Pd4Y2GeSi3 [P-4m2, #115] by DFT-r2SCAN → C_abs/V of a small sphere in water (400–700 nm) 25 μm²/μm³, C_abs/V of a small sphere in water (700–1350 nm) 6.3 μm²/μm³
Ni2LaBa [Amm2, #38] by DFT-r2SCAN → C_abs/V of a small sphere in water (400–700 nm) 18 μm²/μm³, C_abs/V of a small sphere in water (700–1350 nm) 6.1 μm²/μm³
Ga2Zn8Ni [C2/m, #12] by DFT-r2SCAN → C_abs/V of a small sphere in water (400–700 nm) 8.0 μm²/μm³, C_abs/V of a small sphere in water (700–1350 nm) 2.6 μm²/μm³
Ti2RhCu [I4/mmm] by DFT-r2SCAN → C_abs/V of a small sphere in water (400–700 nm) 16 μm²/μm³, C_abs/V of a small sphere in water (700–1350 nm) 5.1 μm²/μm³
ZnHg2O3 [Cmc21, #36] by DFT-r2SCAN → C_abs/V of a small sphere in water (400–700 nm) 11 μm²/μm³, C_abs/V of a small sphere in water (700–1350 nm) 6.1 μm²/μm³
YAu2Al4Si [P4/nmm] by DFT-r2SCAN → C_abs/V of a small sphere in water (400–700 nm) 12 μm²/μm³, C_abs/V of a small sphere in water (700–1350 nm) 6.0 μm²/μm³
Mg4Ni2GaAl [P-6m2] by DFT-r2SCAN → C_abs/V of a small sphere in water (400–700 nm) 14 μm²/μm³, C_abs/V of a small sphere in water (700–1350 nm) 4.1 μm²/μm³
MgZr5Rh6 [Immm] by DFT-r2SCAN → C_abs/V of a small sphere in water (400–700 nm) 15 μm²/μm³, C_abs/V of a small sphere in water (700–1350 nm) 7.1 μm²/μm³
hexagonal zirconium monophosphide by DFT-r2SCAN → C_abs/V of a small sphere in water (400–700 nm) 17 μm²/μm³, C_abs/V of a small sphere in water (700–1350 nm) 5.5 μm²/μm³
Pd4La3Sb4 [Immm, #71] by DFT-r2SCAN → C_abs/V of a small sphere in water (400–700 nm) 16 μm²/μm³, C_abs/V of a small sphere in water (700–1350 nm) 5.7 μm²/μm³
Pt8LaBaB2 [P6/mmm, #191] by DFT-r2SCAN → C_abs/V of a small sphere in water (400–700 nm) 14 μm²/μm³, C_abs/V of a small sphere in water (700–1350 nm) 4.9 μm²/μm³
CuAgTl2Se4 [I-4, #82] by r2SCAN+rVV10 → C_abs/V of a small sphere in water (400–700 nm) 17 μm²/μm³, C_abs/V of a small sphere in water (700–1350 nm) 6.6 μm²/μm³
RuCa6Sr2 [Fm-3m, #225] by DFT-r2SCAN → C_abs/V of a small sphere in water (400–700 nm) 53 μm²/μm³, C_abs/V of a small sphere in water (700–1350 nm) 9.2 μm²/μm³
PtScSi [P-62m, #189] by DFT-r2SCAN → C_abs/V of a small sphere in water (400–700 nm) 15 μm²/μm³, C_abs/V of a small sphere in water (700–1350 nm) 6.2 μm²/μm³
Al4Pd2YBa [Amm2, #38] by DFT-r2SCAN → C_abs/V of a small sphere in water (400–700 nm) 20 μm²/μm³, C_abs/V of a small sphere in water (700–1350 nm) 7.1 μm²/μm³
In3AgPd2Y3 [P-62m, #189] by DFT-r2SCAN → C_abs/V of a small sphere in water (400–700 nm) 17 μm²/μm³, C_abs/V of a small sphere in water (700–1350 nm) 4.6 μm²/μm³
Mn4WSc [F-43m, #216] by DFT-r2SCAN → C_abs/V of a small sphere in water (400–700 nm) 12 μm²/μm³, C_abs/V of a small sphere in water (700–1350 nm) 4.0 μm²/μm³
Pd2HoGe2 [I4/mmm, #139] by DFT-r2SCAN → C_abs/V of a small sphere in water (400–700 nm) 24 μm²/μm³, C_abs/V of a small sphere in water (700–1350 nm) 6.4 μm²/μm³
NbTi7N8 [Fm-3m, #225] by DFT-r2SCAN → C_abs/V of a small sphere in water (400–700 nm) 48 μm²/μm³, C_abs/V of a small sphere in water (700–1350 nm) 1.2 μm²/μm³
PdAu6Al2 [C2/m] by DFT-r2SCAN → C_abs/V of a small sphere in water (400–700 nm) 24 μm²/μm³, C_abs/V of a small sphere in water (700–1350 nm) 3.1 μm²/μm³
Ga7Zn2Y3 [Cmmm, #65] by DFT-r2SCAN → C_abs/V of a small sphere in water (400–700 nm) 12 μm²/μm³, C_abs/V of a small sphere in water (700–1350 nm) 5.3 μm²/μm³
CoNiSi4 [P4/mmm] by DFT-r2SCAN → C_abs/V of a small sphere in water (400–700 nm) 9.1 μm²/μm³, C_abs/V of a small sphere in water (700–1350 nm) 13 μm²/μm³
Cu6Hf2Mg [P6/mmm, #191] by DFT-r2SCAN → C_abs/V of a small sphere in water (400–700 nm) 20 μm²/μm³, C_abs/V of a small sphere in water (700–1350 nm) 3.9 μm²/μm³
Rh4FeTi5 [P4/mmm, #123] by DFT-r2SCAN → C_abs/V of a small sphere in water (400–700 nm) 11 μm²/μm³, C_abs/V of a small sphere in water (700–1350 nm) 5.1 μm²/μm³
Zr3NbN [Pm-3m] by DFT-r2SCAN → C_abs/V of a small sphere in water (400–700 nm) 14 μm²/μm³, C_abs/V of a small sphere in water (700–1350 nm) 4.3 μm²/μm³
GaIr2Sc [Fm-3m, #225] by DFT-r2SCAN → C_abs/V of a small sphere in water (400–700 nm) 14 μm²/μm³, C_abs/V of a small sphere in water (700–1350 nm) 3.3 μm²/μm³
PbCrO3 [Pm-3m] by r2SCAN+U → C_abs/V of a small sphere in water (400–700 nm) 6.3 μm²/μm³, C_abs/V of a small sphere in water (700–1350 nm) 19 μm²/μm³
Ti3SnO [Cmcm] by DFT-r2SCAN → C_abs/V of a small sphere in water (400–700 nm) 16 μm²/μm³, C_abs/V of a small sphere in water (700–1350 nm) 5.2 μm²/μm³
GaTa2Sb3 [P-4m2, #115] by DFT-r2SCAN → C_abs/V of a small sphere in water (400–700 nm) 6.6 μm²/μm³, C_abs/V of a small sphere in water (700–1350 nm) 3.2 μm²/μm³
Mo5As4 [I4/m, #87] by DFT-r2SCAN → C_abs/V of a small sphere in water (400–700 nm) 10 μm²/μm³, C_abs/V of a small sphere in water (700–1350 nm) 4.0 μm²/μm³
W2B [I4/mcm] by DFT-r2SCAN → C_abs/V of a small sphere in water (400–700 nm) 11 μm²/μm³, C_abs/V of a small sphere in water (700–1350 nm) 6.0 μm²/μm³
Al6Ga2Ni [Immm, #71] by DFT-r2SCAN → C_abs/V of a small sphere in water (400–700 nm) 5.4 μm²/μm³, C_abs/V of a small sphere in water (700–1350 nm) 5.7 μm²/μm³